| Crystal | Symmetry | Case | Method | Remark | Result |
|---|---|---|---|---|---|
| Fe (110) bonded to ZrSiO4 (100) | - | - | r2SCAN+rVV10 | this method failed a lab check: a work of adhesion's change between two substrates | interfacial cleavage energy 1.28 J m-2; work of adhesion (capped at twice the metal surface energy) 1.28 J m-2; Young's contact angle 123 deg |
| V3CAs | Cmcm | compare: mixture | PBEsol against the same mixture relaxed again | - | ΔE vs. competing-phase mixture (PBEsol) -21 meV atom⁻¹ |
| hexagonal CdSe (11-20) covered by MoO3 (100) | - | - | r2SCAN+rVV10 with HSE06 band edges | - | valence band offset Ev(film) − Ev(substrate) -2.51 eV; conduction band offset Ec(film) − Ec(substrate) -0.764 eV |
| film of Sb on In2AsP (110) | - | - | r2SCAN with HSE06 band edges | this method failed a lab check: a barrier's change between two contacts on one III–V crystal; this method failed a lab check: a barrier's change between two nitrides or other such compounds on Si or Ge | electron injection barrier 0.0665 eV; hole injection barrier 0.684 eV |
| R-3m CdCl2(0001) on F-43m AlAs(111)A | - | - | r2SCAN+rVV10 | - | work of separation (WoS) 0.537 J m-2; minimum distance across the interface d_min 2.16 Å; interfacial dipole 0.580 eV |
| GaN covered by a-Si0.7B0.3O1.85 | - | - | r2SCAN | a learned potential made the glass | dielectric layer mass density 2.13 g/cm3; electronic dielectric constant of the gate insulator 2.11 |
| CdTe (100) covered by Te2SO7 (010) | - | - | r2SCAN+rVV10 with HSE06 band edges | - | valence band offset Ev(film) − Ev(substrate) -4.24 eV; conduction band offset Ec(film) − Ec(substrate) -0.709 eV |
| Nb5Se4 (100)/AlN (11-20) interface | - | - | r2SCAN+rVV10 with HSE06 band edges | this method failed a lab check: a barrier's change between two metals on one substrate | electron injection barrier 2.84 eV; hole injection barrier 2.80 eV |